lone In adatom at a step of Ag(100) whose edge runs along a close-packed row by DFT-PBEsol (remark: the same calculation in r2SCAN+rVV10 missed its lab check on barriers) => activation energy for adatom hopping on the upper terrace 0.371 eV, energy barrier for hops parallel to the step, at its lower edge 0.244 eV, step-down diffusion barrier via the hopping mechanism, relative to the upper-edge site 0.532 eV, E_ES (hopping), descent saddle relative to terrace saddle 0.213 eV, step-edge exchange barrier for downward transport, referenced to the adatom at the upper edge 0.420 eV, ES barrier for descent by exchange, E_saddle(step) − E_saddle(terrace) 0.101 eV
one Fe adatom at the A step of Pd(111), the step with a square microfacet by DFT-PBEsol (remark: the same calculation in r2SCAN+rVV10 missed its lab check on barriers; the adatom is metastable, as it's lower once it enters or rearranges the surface) => activation energy for adatom hopping on the upper terrace 0.138 eV, energy barrier for hops parallel to the step, at its lower edge 0.652 eV, step-down diffusion barrier via the hopping mechanism, relative to the upper-edge site 0.716 eV, E_ES (hopping), descent saddle relative to terrace saddle 0.685 eV, step-edge exchange barrier for downward transport, referenced to the adatom at the upper edge 0.115 eV, ES barrier for descent by exchange, E_saddle(step) − E_saddle(terrace) 0.084 eV